## trigonal TaNbC [P3m1, #156]
DFT-PBEsol results
V/N: 13.7 A^3/atom

## Pb2ZrTiO6 [Pmm2], +0.5% biaxial strain in the (010) plane
DFT-PBEsol results
E(ε) − E(0): 0.289 meV atom⁻¹
mean in-plane normal stress in the tension-positive convention: 0.952 GPa

## rhombohedral Cd2SeTe [R3m, #160]
DFT-PBEsol results
V/N: 31.2 A^3/atom

## trigonal Te, at 3 GPa
PBE+D3(BJ) results
a-axis length: 4.169 Å
unit cell dimension c: 5.963 Å
mass per unit volume: 7.082 g/cm³
average nearest-neighbour interatomic distance: 2.919 Å
minimum first-shell distance around Te: 2.919 Å
d_max from Te to its first coordination shell: 2.919 Å
measured: Te (A8 (Se type), hexagonal, P3121) at ambient pressure: a = 4.457, c = 5.927 Å (298 K); Te (hexagonal-rhombohedral, P3121) at ambient pressure: density 6.25 g/cm³